r2SCAN-L run on As1 Ca1 P1 Pd5 Y1 (P4mm, No. 99) finished: near-Fermi-level density of states (DOS, window half-width ≈ 0.2 eV) = 0.232 states/eV per atom
BEEF-vdW run on Rh2 Ta1 (Immm, No. 71) finished: near-Fermi-level density of states (DOS, window half-width ≈ 0.2 eV) = 1.128 states/eV per atom, average electron speed at the Fermi level = 3.014 10⁵ m/s
PBEsol run on CaYB2S6 (R-3), at 1.5 GPa finished: near-Fermi-level density of states (DOS, window half-width ≈ 0.2 eV) = 0.678 states/eV per atom
PBEsol run on Sb (Im-3m) finished: near-Fermi-level density of states (DOS, window half-width ≈ 0.2 eV) = 0.602 states/eV per atom, average electron speed at the Fermi level = 14.60 10⁵ m/s
HSE06 run on As1 C1 Mo3 (Cmcm, No. 63), (001) plane strained biaxially by +1.5%, remaining dimensions unchanged finished: near-Fermi-level density of states (DOS, window half-width ≈ 0.2 eV) = 0.580 states/eV per atom, ΔE vs. the undeformed cell = 9.669 meV per atom, half-trace of the in-plane stress tensor (compression negative) = 7.249 GPa
r2SCAN+rVV10 run on Al5 Co4 Ru1 (P4/mmm, No. 123) finished: near-Fermi-level density of states (DOS, window half-width ≈ 0.2 eV) = 0.301 states/eV per atom
r2SCAN run on HfIr7 (Fm-3m) finished: near-Fermi-level density of states (DOS, window half-width ≈ 0.2 eV) = 0.694 states/eV per atom, modulus of rigidity (Hill average) = 198.2 GPa, Hill-averaged Young's modulus = 497.6 GPa, second-order elastic constant C11 = 541.4 GPa, second-order elastic constant C12 = 237.7 GPa, second-order elastic constant C44 = 236.9 GPa
PBEsol run on Ru2B3 (P63/mmc), +2% biaxial strain in the (11-20) plane, other dimensions held finished: near-Fermi-level density of states (DOS, window half-width ≈ 0.2 eV) = 0.221 states/eV per atom, ΔE vs. the undeformed cell = 18.27 meV per atom, half-trace of the in-plane stress tensor (compression negative) = 15.35 GPa
vdW-DF-cx run on V5Mn4Cu (P4/mmm), at 6 GPa finished: near-Fermi-level density of states (DOS, window half-width ≈ 0.2 eV) = 0.548 states/eV per atom
r2SCAN+rVV10+SOC run on NbSn2S6 (R-3) finished: near-Fermi-level density of states (DOS, window half-width ≈ 0.2 eV) = 0.252 states/eV per atom
LDA run on As2 B5 N1 Sb2 (R3m, No. 160) finished: near-Fermi-level density of states (DOS, window half-width ≈ 0.2 eV) = 0.057 states/eV per atom
r2SCAN run on Sc2Ni2Zn (Immm), -2.25% biaxial strain in the (010) plane, other dimensions held finished: near-Fermi-level density of states (DOS, window half-width ≈ 0.2 eV) = 0.586 states/eV per atom, ΔE vs. the undeformed cell = 14.57 meV per atom, half-trace of the in-plane stress tensor (compression negative) = -6.602 GPa
HSE06 run on LuInSn2 (P4/nmm), +1.5% shear strain between [110] and [001] finished: near-Fermi-level density of states (DOS, window half-width ≈ 0.2 eV) = 0.376 states/eV per atom, ΔE vs. the undeformed cell = 0.435 meV per atom, τ = 0.403 GPa
WC run on Cd3 La1 Zr2 (P4/mmm, No. 123) finished: near-Fermi-level density of states (DOS, window half-width ≈ 0.2 eV) = 1.047 states/eV per atom
r2SCAN+SOC run on Co1 Ge2 (P4₂/mnm, No. 136), biaxially strained by +3% in the (001) plane finished: near-Fermi-level density of states (DOS, window half-width ≈ 0.2 eV) = 0.550 states/eV per atom
PBEsol run on Fe1 Ga1 Mo2 N1 (P4/mmm, No. 123) finished: near-Fermi-level density of states (DOS, window half-width ≈ 0.2 eV) = 0.547 states/eV per atom, spin polarization ratio near the Fermi energy = -15.30 %, modulus of rigidity (Hill average) = 121.8 GPa, Hill-averaged Young's modulus = 315.3 GPa, second-order elastic constant C11 = 551.9 GPa, second-order elastic constant C12 = 91.95 GPa